Computed values

BaAu4Al4(130) slab (#87)
functional: DFT-r2SCAN
work function φ: 3.83 eV

Ba10Bi4O3(103) slab (#139)
functional: DFT-r2SCAN
work function φ: 2.24 eV

MnFe2Ge3(010) slab (#65)
functional: DFT-r2SCAN
work function φ: 4.58 eV

AuSi(100) slab (#62)
functional: DFT-r2SCAN
work function φ: 4.89 eV

In2SbTe(210) slab (#123)
functional: r2SCAN+rVV10
work function φ: 4.44 eV

Lu3Fe7Co2(01-18) slab (#166)
functional: DFT-r2SCAN
work function φ: 3.78 eV

Nb4NiSi(310) slab (#124), no spin
functional: DFT-r2SCAN
work function φ: 4.04 eV

SrPd2Ga2(201) slab (#129)
functional: DFT-r2SCAN
work function φ: 3.41 eV

Ta5W4(110) slab (#139)
functional: r2SCAN+rVV10
work function φ: 4.97 eV

UNi4Pt(110) slab (#216)
functional: DFT-r2SCAN
work function φ: 3.82 eV

Y2SiS(100) slab (#141)
functional: DFT-r2SCAN
work function φ: 3.71 eV

Fe8Al(211) slab (#139)
functional: DFT-r2SCAN
work function φ: 4.16 eV

Li2BaPb3(20-21) slab (#191)
functional: DFT-PBEsol
work function φ: 3.29 eV

Mn2Al(102) slab (#139)
functional: DFT-r2SCAN
work function φ: 4.26 eV

MnP-type NiSi(111) slab (#62), no spin
functional: DFT-r2SCAN
work function φ: 4.73 eV
expt.: NiSi (Pnma): work function 4.84 eV

cubic Laves phase HfW2(211) slab
functional: DFT-r2SCAN
work function φ: 4.03 eV

Ni5B3(001) slab (#140), no spin
functional: DFT-r2SCAN
work function φ: 5.27 eV

Ti3Ta2C4(001) slab (#12)
functional: DFT-r2SCAN
work function φ: 3.28 eV

TbNi2Si2(105) slab (#139), no spin
functional: DFT-r2SCAN
work function φ: 3.88 eV

WGe2 (I4/mmm), (110) surface
functional: DFT-r2SCAN
work function φ: 4.31 eV

ZrFe3Ge2 (P21/m), (210) surface
functional: DFT-r2SCAN
work function φ: 4.52 eV

β-MgPd3(110) slab
functional: DFT-r2SCAN
work function φ: 4.47 eV

VNi(101) slab (#123), no spin
functional: DFT-r2SCAN
work function φ: 4.91 eV

Zr3Bi(110) slab (#82)
functional: DFT-r2SCAN
work function φ: 3.45 eV

ScRuB2(100) slab (#62)
functional: DFT-r2SCAN
work function φ: 3.06 eV

Fe3AlSi2 (P6/mmm), (10-10) surface
functional: DFT-r2SCAN
work function φ: 4.44 eV

Zr2Si (I4/mcm), (112) surface
functional: r2SCAN+rVV10
work function φ: 3.37 eV

La2RhAu(10-1) slab (#11)
functional: DFT-r2SCAN
work function φ: 2.98 eV

ZnNb3S6(0001) slab (#182)
functional: DFT-r2SCAN
work function φ: 4.62 eV

LiMgIn(131) slab (#63)
functional: DFT-r2SCAN
work function φ: 3.87 eV

Gd3Pd4(41-50) slab (#148)
functional: DFT-r2SCAN
work function φ: 3.26 eV

Sc3MgC4 (Immm), (112) surface
functional: DFT-r2SCAN
work function φ: 3.41 eV